{"compound": "Si-O bond breaking (Hf silicate cluster: Si(OH)3-OHf(OH)3, etchant: HF + H3O⁺, solvent: water)", "system": "3 additional explicit water molecules, 1 M preassociated etchant, associative pathway", "method": "ωB97M-V/SMD//B3LYP-D4", "remark": "this method missed its lab check; includes the metal's uptake of water; the metal may hold too few waters; forms with a further bridge, which can be much lower, were left out", "relative electronic energy of the pre-reactive complex (separated reactants set to zero) [kJ mol⁻¹]": -183.7, "electronic energy of formation of the first intermediate (adduct) from the isolated reactants [kJ mol⁻¹]": -160.1, "relative electronic energy of TS2 (2 H transfers, separated reactants as zero) [kJ mol⁻¹]": -127.6, "electronic energy of the adduct intermediate IM2 with respect to the separated reactants [kJ mol⁻¹]": -173.9, "electronic energy of the third transition state (Si–O bond breaking) with respect to the separated reactants [kJ mol⁻¹]": -153.1, "electronic energy of the post-reactive complex measured from the reactants at infinite separation [kJ mol⁻¹]": -167.5}
{"compound": "ferroelectric t-BaTiO3(001) (P4mm) between (001)-oriented gold plates with no voltage across them", "system": "16 cation planes thick, ending in TiO2 below and BaO above, fcc Au strained to fit the film, abrupt single-domain model, polarized toward the top interface, planes counted from the interface that the polarization points away from", "method": "r2SCAN+rVV10", "remark": "not checked against measurements", "mean net Bader charge on the cations of cation layer 1 [e]": 2.24, "mean net Bader charge on the cations of cation layer 2 [e]": 1.57, "mean net Bader charge on the cations of cation layer 3 [e]": 2.29, "mean net Bader charge on the cations of cation layer 4 [e]": 1.56, "mean net Bader charge on the cations of cation layer 5 [e]": 2.30, "mean net Bader charge on the cations of cation layer 6 [e]": 1.56}
{"compound": "interstitial C in a heterostructure of monoclinic HfO2(001) between Ti3AlC(001) electrodes", "system": "interface 1, outermost electrode plane, sheet density 7.5×10¹³ cm⁻²", "method": "LAK", "remark": "one site in one model; not checked against measurements", "formation energy at the electrode's Fermi level (against graphite) [eV]": -0.96}
{"compound": "amorphous In-Ga-Zn-O (In:Ga:Zn = 3:1:2)", "system": "O atom (bonded to 1 In, 1 Ga and 1 Zn; 2.93 Å from the defect) at an O vacancy (charge 0; the missing O was bonded to 1 In and 3 Zn; nearest metals In at 1.7 Å, Zn at 2.0 Å, Zn at 2.3 Å, Zn at 2.5 Å and Zn at 3.4 Å)", "method": "LAK on r2SCAN geometries", "remark": "such values missed their lab check; a learned potential made the glass; it may ionize in a larger cell", "C_Q(¹⁷O) [MHz]": 5.15}
{"compound": "Si vacancy with added 3 H near the interface of SiO2 on the polar faces of 4H-SiC", "system": "3.2 Å from the SiO2/4H-SiC(0001) Si-face interface (interface 1), on the 4H-SiC side", "method": "HSE06 hybrid DFT", "remark": "one site in one model; not checked against measurements", "binding energy of 3 H relative to free atoms (positive = bound), in charge state -1 before and after [eV]": 12.43, "binding energy (positive if bound) relative to 3 free H atoms (Fermi level at the CBM of 4H-SiC) [eV]": 11.02}
{"compound": "a-Si3N4 surface bearing 4.3 NH2 groups and 4.3 NH groups per nm²", "system": "reaction N-H* + Ru(tmm)(CO)3 → N-Ru(CO)3(tmm·H)* (Ru(tmm)(CO)3 = tricarbonyl(trimethylenemethane)ruthenium) at a full inhibitor layer of dichlorodimethylsilane (bound by SiMe2Cl2 + H* → SiC2H6Cl* + HCl; 2.6 per nm²), 1.16 nm² surface unit cell", "method": "HSE06-D3(BJ)//r2SCAN+rVV10", "remark": "not checked against measurements; its edge-sharing tetrahedra may be unusually reactive; one patch of a glass that a learned potential made; the slab has a lower form", "reaction energy from the separated reactants to the adsorbed products [eV]": 2.12}
{"compound": "F-terminated α-quartz SiO2(0001) (9.7 F/nm²)", "system": "etch step (*O)2SiF2 + CF4(g) → (*O)SiF3 + *OCF3 (CF4 breaking the Si-O back bond), 1.44 nm² supercell", "method": "transition-state theory on HSE06-D3(BJ)//r2SCAN+rVV10 with a CCSD(T) cluster correction", "remark": "r2SCAN+rVV10 missed its lab check on barriers", "log10 reaction rate (s⁻¹ per free site, from gas, 1 Torr, 25 °C)": -69.5, "log10 reaction rate (s⁻¹ per free site, from gas, 1 Torr, 250 °C)": -39.2, "log10 reaction rate (s⁻¹ per free site, from gas, 1 Torr, 600 °C)": -22.9, "log base 10 of the per-second reaction rate constant of the adsorbed species at 25 °C": -61.1}
{"compound": "Ru(CH3)F4(a) → RuF4(a) + CH3(a) at the Al-terminated RuAl(100) surface", "method": "rev-vdW-DF2", "remark": "this method missed its lab check; further bonds break past the saddle", "forward barrier E_a,fwd, referenced to the adsorbed reactant [eV]": 2.38}
{"compound": "amorphous In-Ga-Zn-O (In:Ga:Zn = 3:1:1)", "system": "O atom (neighbours Ga at 1.89 Å (which has 5 O), Ga at 1.93 Å (5 O), In at 2.33 Å (4 O), In at 2.35 Å (6 O); 3.44 Å from the defect) at an O vacancy (charge +1; the missing O was bonded to 4 In; nearest metals In at 2.2 Å, In at 2.2 Å, In at 2.3 Å, In at 2.3 Å and Ga at 3.8 Å)", "method": "HSE06 on r2SCAN geometries", "remark": "not checked against measurements; a learned potential made the glass; it may ionize in a larger cell; this form is never the stable one in HSE06", "¹⁷O isotropic hyperfine coupling constant [MHz]": -39.5, "principal ¹⁷O HFCC (smallest in magnitude) [MHz]": -32.8, "oxygen-17 principal hyperfine parameter A of intermediate magnitude [MHz]": -32.9, "oxygen-17 principal hyperfine parameter A of largest magnitude [MHz]": -52.9}
{"compound": "H-terminated Si(110) (one H per surface Si atom)", "system": "etch step F2(g) → F (on a further H) + F (on the site's own Si), with the surface's Si-Si (the named bond) and Si-H parted, which frees HF (the first reaction of F2 near the Si-Si back bond of (*Si)(*SiH)2SiF), 1.25 nm² supercell", "method": "r2SCAN+rVV10", "remark": "not checked against measurements", "energy of the product state with respect to the non-interacting reactants [eV]": -6.09}
{"compound": "gas-phase dissociative ionization e⁻ + Si(nPr) → Si⁺ + nPr + 2 e⁻", "method": "r2SCAN-D4//ωB97X-D3(BJ)", "remark": "not checked against measurements", "thermochemical reaction threshold ΔE(0 K) [eV]": 10.95}
{"compound": "gas-phase reaction CH3CH2OH + Si(OH)(OSiH3)3 → H2O + Si(OSiH3)3(OCH2CH3)", "system": "second reactant: a molecular model of a lone silanol; surface modeled: silica", "method": "ωB97M-V//ωB97X-D3(BJ)", "quantum tunnelling correction factor at 100 °C from the Eckart model for the highest transition state": 1.8, "quantum tunnelling correction factor at 200 °C from the Eckart model for the highest transition state": 1.4, "quantum tunnelling correction factor at 300 °C from the Eckart model for the highest transition state": 1.3, "quantum tunnelling correction factor at 400 °C from the Eckart model for the highest transition state": 1.2}
{"compound": "amorphous InGaZnO4", "system": "In atom (bonded to 6 O; 3.93 Å from the defect) at an O vacancy holding one H (charge +1; as H on metal; the missing O was bonded to 3 In and 1 Zn; nearest metals Zn at 1.9 Å, In at 2.0 Å, In at 2.4 Å, In at 2.4 Å and Ga at 3.5 Å)", "method": "LAK on r2SCAN geometries", "remark": "such values missed their lab check, which had only other elements; a learned potential made the glass", "QCC C_Q for In-115 [MHz]": -376}
{"compound": "hydroxylated α-phase Al2O3(0001) with 15.3 bridging OH per nm², after adsorbing 1.5 HF per nm²", "system": "surface unit cell of 1.37 nm²", "method": "r2SCAN+rVV10", "remark": "a rebuilt layer, which a real surface needn't reach; from a provisional projection", "average F–Al ICOHP of added F bonded to 2 Al [eV]": -4.90, "avg. F-Al bond order from ICOBI, added F on 2 Al": 0.34}
{"compound": "the aqueous cleavage of the Si-O bond of Si(CH3)2F-OSiH3 (a cluster model of a low-k organosilicate) by acid hydrolysis with H3O⁺", "system": "3 further explicit waters, etchant at 1 mol/L, associative path", "method": "ωB97M-V/C-PCM//B3LYP-D4", "remark": "this method missed its lab check; the change with temperature is unreliable; probably too high, as the hydronium must stay beside the bond", "log10 of the Eyring rate constant per bond (s⁻¹) at 80 °C and 1 M etchant": -2.9, "log10 of the Eyring rate constant per bond (s⁻¹) at 160 °C and 1 M etchant": -1.7}
{"compound": "isolated neutral P–V atom pair", "system": "most stable electronic state found within the spin-unrestricted approach", "method": "scalar-relativistic CCSD(T)", "remark": "unlike r2SCAN's", "net number of unpaired electrons at 0.8 Å": 0.00, "net number of unpaired electrons at 1.4 Å": 2}
{"compound": "gaseous Mn(nacnac)2", "system": "nacnac: N,N'-dimethyl-2,4-pentanediiminato", "method": "PBE0-D3(BJ)", "electric dipole moment [D]": 0.00, "ε_HOMO [eV]": -4.62, "calculated frontier orbital energy gap [eV]": 3.78, "ZPE [kJ mol⁻¹]": 1013.9, "S°_298 [J/(mol K)]": 686, "harmonic IR peak position of the most intense band [cm^-1]": 1544}
{"compound": "AlCl3 adsorbate on the clean (111) surface of nickel", "system": "undissociated, 1.20 molecules/nm²", "method": "r2SCAN+rVV10", "remark": "this method missed its lab check; counts from the monomer, though the vapour can be largely dimers; at best metastable, as a reacted form is lower in r2SCAN+rVV10", "adsorption energy, defined as E(adsorbate/surface) − E(surface) − E(free adsorbate) [eV]": -2.21}
{"compound": "trigonal Ba7Al13", "space_group": "P-3m1, no. 164", "system": "structure optimized with r2SCAN", "method": "HSE06 + Boltzmann transport with a constant relaxation time", "remark": "the same calculation in r2SCAN missed its lab check on Hall coefficients for a constant mean free path; a component's sign depends on the scattering that is assumed; so anisotropic that a polycrystal's value can lie far from the mean", "ordinary low-field Hall coefficient R_H for B ∥ a at 295 K (negative for electrons) [×10⁻¹⁰ m³/C]": 6.63, "low-field ordinary Hall coefficient R_H at 295 K for B ∥ c [×10⁻¹⁰ m³/C]": -2.31, "orientationally averaged weak-field ordinary Hall coefficient at 295 K [×10⁻¹⁰ m³/C]": 3.65}
{"compound": "tetragonal (P42/nmc) HfO2 with Ti on 6.25% of the cation sites", "system": "stress-free, one quasi-random Hf30Ti2O64 cell", "method": "HSE06 hybrid DFT", "remark": "not checked against measurements; the tetragonal cell is distorted, and is tetragonal only on average", "smallest of the three pseudocubic lattice parameters [Å]": 5.057, "intermediate pseudocubic lattice parameter [Å]": 5.059, "length of the longest pseudocubic cell edge [Å]": 5.202}
{"compound": "(100) germanium with a 2×1 dimer reconstruction and every dimer atom singly Cl-terminated", "system": "etch step (*Ge)2(*GeCl)GeCl + H2O(g) → (*Ge)2(*GeCl)Ge(OH) + HCl(g) (H2O replacing Cl), 1.28 nm² supercell", "method": "RPBE//r2SCAN+rVV10", "remark": "r2SCAN+rVV10 missed its lab check on barriers", "E_a (from the adsorbed state) [eV]": 0.98, "transition-state energy relative to the separated reactants [eV]": 1.04, "reverse barrier from the adsorbed products [eV]": 0.06, "overall E_a (max. rise from any state to a later one, incl. desorption) [eV]": 1.04}
{"compound": "clean C54-TiSi2(001)", "system": "surface Ti atom (bonded to 8 Si, and to N of the adsorbate; level with the adsorbate-free surface's top heavy atom; one of 2 alike) beside intact adsorbed benzotriazole, at a coverage of 0.64/nm²", "method": "r2SCAN on r2SCAN+rVV10 geometries", "remark": "the thin slab distorts; the surface is metastable, as it has a lower form", "Bader charge on Ti in the ground state [e]": 1.31, "Bader charge of Ti with the core hole (hole charge included) [e]": 0.91, "initial-state Ti 2p3/2 CLS range over like atoms (max − min) [eV]": 0.06}
{"compound": "Cu2O(100) slab with 5.6 bridge-bonded OH per nm² (native Cu oxide model)", "system": "reaction [C2H3O2]* + Hf(NMe2)4 → NMe2* + [C2H3O2]Hf(NMe2)3* (Hf(NMe2)4 = tetrakis(dimethylamido)hafnium) at a full inhibitor layer of acetic acid (bound by AcOH + OH* → C2H3O2* + H2O; 5.6 per nm²), 1.43 nm² surface unit cell", "method": "optB88-vdW//r2SCAN+rVV10", "remark": "not checked against measurements; an unconfirmed saddle", "transition-state energy relative to the separated reactants [eV]": 0.88, "activation barrier relative to the adsorbed state [eV]": 1.50}
{"compound": "gaseous XeF2", "system": "name: xenon difluoride", "method": "ωB97M-V//ωB97X-D3(BJ)", "remark": "not checked against measurements; spin-contaminated", "vertical detachment energy of the anion [eV]": 4.24}